## P in place of N at the 180° domain wall on (21-30) in wurtzite GaN, an IDB* with a kink every 2½ cells, whose step moves those kinks, charge 0, one defect per 87 Å² of wall
r²SCAN+rVV10 results
remark: not checked against measurements
easier-direction activation barrier for a domain-wall step across the defect: 0.981 eV
activation energy of the single wall step that crosses the defect, taken in the harder direction: 0.988 eV
overall activation energy for the domain wall to cross the defect, easier direction: 1.284 eV
highest overall energy barrier for domain-wall motion past the defect in the harder direction: 1.315 eV
domain-wall motion barrier without the defect, for the same wall area: 1.138 eV

## Mg-doped 180° (100) domain wall (Mg on the Hf site) in the polar orthorhombic Pca2_1 phase of HfO2, tetragonal mode preserved across the wall, polar layers in registry, charge state -2, defect at (0, 0, 0) in the nonpolar parent cell, one defect per 51 Å² of wall, wall motion with O remaining inside its cation tetrahedron
r²SCAN+rVV10 results
remark: not checked against measurements; the fixed cell favours places midway through a step; depends on the cell's width; uncorrected for its images' field, which can attract the wall
easier-direction activation barrier for a domain-wall step across the defect: 0.304 eV
activation energy of the single wall step that crosses the defect, taken in the harder direction: 0.309 eV
overall activation energy for the domain wall to cross the defect, easier direction: 0.345 eV
highest overall energy barrier for domain-wall motion past the defect in the harder direction: 0.350 eV

## Hf in place of Zn at the 180° domain wall on (21-30) in wurtzite ZnO, an IDB* with a kink every 2½ cells, whose step moves those kinks, charge +2, one defect per 89 Å² of wall
LDA on r²SCAN+rVV10 geometries results
remark: not checked against measurements; uncorrected for its images' field, which can attract the wall
easier-direction activation barrier for a domain-wall step across the defect: 0.103 eV
activation energy of the single wall step that crosses the defect, taken in the harder direction: 0.105 eV
overall activation energy for the domain wall to cross the defect, easier direction: 0.830 eV
highest overall energy barrier for domain-wall motion past the defect in the harder direction: 0.831 eV